Simulation summary

Formula & System & Theory & Remark & Shortest bond length Ga-As [Å] & Longest bond length Ga-As [Å] & Bond length Ga-O (to the adsorbate) [Å] \\
\hline
clean GaAs(110) surface & surface Ga atom (bonded to 3 As, and to O of the adsorbate; 0.4 Å below the adsorbate-free surface's top heavy atom; one of 3 alike) beside reacted N2O (split into N2 (with no bond to the surface) and O (on Ga)), coverage 0.74 × 10¹⁴ cm⁻² & r2SCAN+rVV10 & other products may be lower & 2.45 & 2.65 & 2.01 \\